Computed values

Crystal & Case & Method & Result \\
\hline
intermediate 2 of the aqueous Si(OH)3-OSi(OH)3 + HF reaction (Si-O bond breaking, cluster model of SiO2) & 4 further explicit waters, etchant at 1 mol/L, associative path; at this point: adduct & ωB97M-V/SMD//B3LYP-D4 & Si-O Wiberg bond order (bond to the leaving group) 0.38; intrinsic atomic orbital charge on the central Si 1.93 e; intrinsic atomic orbital charge on the leaving O -0.86 e; Si-F Wiberg bond order (new bond) 0.53 \\
the third transition state in the aqueous cleavage of the Si-O bond of SiF3-OSn(OH)3 (a cluster model of a silicate of Sn) by water (helped by H3PO4) & 3 further explicit waters, etchant at 1 mol/L, associative path; at this point: H transfer & ωB97M-V/SMD//B3LYP-D4 & Si-O Wiberg bond order (bond to the leaving group) 0.65; intrinsic atomic orbital charge on the central Si 2.00 e; intrinsic atomic orbital charge on the leaving O -0.91 e \\
the second transition state in the aqueous cleavage of the Si-O bond of Si(OH)2F-OSiH3 (a cluster model of SiO2) by F⁻ & 6 further explicit waters, etchant at 1 mol/L, associative path; at this point: Si-O breaks & ωB97M-V/SMD//B3LYP-D4 & Si-O Wiberg bond order (bond to the leaving group) 0.13; intrinsic atomic orbital charge on the central Si 2.01 e; intrinsic atomic orbital charge on the leaving O -1.04 e \\
the first transition state in the aqueous cleavage of the Si-O bond of SiF-O at a corner of the prism Si6O9, on the edge between its two triangles, whose other corners bear H (a cluster model of SiO2) by F⁻ & 3 further explicit waters, etchant at 1 mol/L, associative path; at this point: Si-F forms & ωB97M-V/SMD//B3LYP-D4 & Si-O Wiberg bond order (bond to the leaving group) 0.72; intrinsic atomic orbital charge on the central Si 1.98 e; intrinsic atomic orbital charge on the leaving O -1.00 e; Si-F Wiberg bond order (forming bond) 0.10 \\
the second intermediate in the aqueous cleavage of the Si-O bond of SiF3-OAl(OH)2(H2O) (a cluster model of a silicate of Al) by HF with H3O⁺ & 3 further explicit waters, etchant at 1 mol/L, its parts already together, associative path; at this point: adduct & ωB97M-V/SMD//B3LYP-D4 & Si-O Wiberg bond order (bond to the leaving group) 0.59; intrinsic atomic orbital charge on the central Si 2.07 e; intrinsic atomic orbital charge on the leaving O -0.83 e \\
second transition structure along the aqueous reaction pathway for F⁻-mediated Si–O scission in SiO2 modeled as a SiF3-OSi(OH)3 cluster & 4 further explicit waters, etchant at 1 mol/L, associative path; at this point: Si-O forms & ωB97M-V/SMD//B3LYP-D4 & Si-O Wiberg bond order (bond to the leaving group) 0.65; intrinsic atomic orbital charge on the central Si 2.02 e; intrinsic atomic orbital charge on the leaving O -1.04 e; Si-O Wiberg bond order (forming bond) 0.08 \\
the second transition state in the aqueous cleavage of the Si-O bond of Si(OH)3-OC2H5 (a cluster model of deposited SiO2) by H3PO4 & 3 further explicit waters, etchant at 1 mol/L, associative path; at this point: Si-O breaks & ωB97M-V/SMD//B3LYP-D4 & Si-O Wiberg bond order (bond to the leaving group) 0.22; intrinsic atomic orbital charge on the central Si 1.91 e; intrinsic atomic orbital charge on the leaving O -0.59 e \\